r²SCAN+SOC gives a (100)-oriented RhLaMgSi2 surface (I-4m2, no. 119) (film 8.2 angstroms in thickness) a density of states within about 0.2 eV of the Fermi level of 0.615 states/eV per atom.

r²SCAN+rVV10 predicts that a (010) slab of titanium monosilicide (TiSi) (Cmmm, no. 65) (film 8.3 angstroms in thickness) has a density of states within about 0.2 eV of the Fermi level of 0.748 states/eV per atom.

r²SCAN predicts that an atomically thin sheet of Pt2VS4Te2 (C2/m, no. 12) (layer count 2) has a density of states within about 0.2 eV of the Fermi level of 0.130 states/eV per atom and a largest spin moment on one atom of 1.411 μB.

PBEsol predicts that a (100)-oriented GaAu2BaGe surface (P4/nmm, no. 129) (film 9.2 angstroms in thickness) has a density of states within about 0.2 eV of the Fermi level of 0.554 states/eV per atom.

r²SCAN gives a (100)-oriented AlRu3Sc2 surface (Cmmm, no. 65) (film 8.7 angstroms in thickness) (remark: doubtful) a density of states within about 0.2 eV of the Fermi level of 0.823 states/eV per atom.

r²SCAN predicts that In2Au3Pd2 (C2/m, no. 12) has a density of states within about 0.2 eV of the Fermi level of 0.289 states/eV per atom.

LDA gives RuRh2 (I4/mmm) a density of states within about 0.2 eV of the Fermi level of 0.969 states/eV per atom and a mean Fermi velocity of 5.524 10⁵ m/s.

HSE06 predicts that ZnZr2Y (P4mm, no. 99) has a density of states within about 0.2 eV of the Fermi level of 0.791 states/eV per atom and a mean Fermi velocity of 2.482 10⁵ m/s.

r²SCAN gives SnNiSb (Pmn21, no. 31) a density of states within about 0.2 eV of the Fermi level of 0.288 states/eV per atom.

r²SCAN gives a (0001)-oriented slab of CuAg3 (roughly 9 Å in thickness, outermost Ag sites occupied by Mg) a density of states within about 0.2 eV of the Fermi level of 0.318 states/eV per atom.

PBEsol gives Pd7Pt2 (P-62m, no. 189) a density of states within about 0.2 eV of the Fermi level of 2.015 states/eV per atom, a shear modulus (Hill average) of 41.25 GPa, a Young's modulus (Hill average) of 116.4 GPa, an elastic constant C11 of 288.5 GPa, an elastic constant C12 of 219.1 GPa and an elastic constant C13 of 142.6 GPa.

HSE06 predicts that a (110)-oriented AlAuTa2 surface (P4/mmm, no. 123) (film 8.1 angstroms in thickness) has a density of states within about 0.2 eV of the Fermi level of 0.267 states/eV per atom.

HSE06 predicts that the (100) surface of ScNi2P2 (I4/mmm) (5.6 Å film) has a density of states within about 0.2 eV of the Fermi level of 0.483 states/eV per atom.

r²SCAN predicts that a (001)-oriented slab of AlCu3Ag2 (≈13-Å-thick layer with the outermost Ag substituted by Ni, indices in the ordered crystal's lattice basis) has a density of states within about 0.2 eV of the Fermi level of 0.441 states/eV per atom.

r²SCAN gives Sr4Ca3 (I4/mmm) a density of states within about 0.2 eV of the Fermi level of 1.464 states/eV per atom.

HSE06 predicts that a (11-20)-oriented InAuPd surface (R-3m, no. 166) (film 8.8 angstroms in thickness) has a density of states within about 0.2 eV of the Fermi level of 0.266 states/eV per atom.

HSE06 predicts that a (11-20)-oriented AuV4SiC2 surface (P-6m2, no. 187) (film 4.4 angstroms in thickness) has a density of states within about 0.2 eV of the Fermi level of 0.367 states/eV per atom.

PBEsol+SOC gives a (110)-oriented Al2MnTi surface (P4/mmm, no. 123) (film 3.9 angstroms in thickness) a density of states within about 0.2 eV of the Fermi level of 1.272 states/eV per atom, a largest spin moment on one atom of 3.420 μB and a largest orbital moment on one atom, in size of 0.021 μB.

MS-B86bl predicts that a (0001)-oriented Zn3Zr surface (P63/mmc, no. 194) (film 10.8 angstroms in thickness) has a density of states within about 0.2 eV of the Fermi level of 0.627 states/eV per atom.

BLYP gives a (11-20)-oriented AlGaPdLa surface (R3m, no. 160) (film 6.4 angstroms in thickness) a density of states within about 0.2 eV of the Fermi level of 0.906 states/eV per atom.

PBEsol predicts that a (100) slab of cobalt monogermanide (CoGe) (Pnma, no. 62) (film 13.4 angstroms in thickness) has a density of states within about 0.2 eV of the Fermi level of 0.857 states/eV per atom, a spin polarisation near the Fermi level of -21.46 % and a largest spin moment on one atom of 0.851 μB.

r²SCAN+rVV10 gives a (100)-oriented Ni2MgSi2 surface (I4/mmm, no. 139) (film 7.6 angstroms in thickness) a density of states within about 0.2 eV of the Fermi level of 0.476 states/eV per atom.

HSE06 predicts that a (110) film of Sr2CaMg3 (about 9 Å thick (on the ordered crystal's own axes), with Na for the outermost Ca) has a density of states within about 0.2 eV of the Fermi level of 0.743 states/eV per atom.

r²SCAN predicts that a (101) film of Ti4SiBi2 (about 9 Å thick (on the ordered crystal's own axes)) has a density of states within about 0.2 eV of the Fermi level of 1.068 states/eV per atom.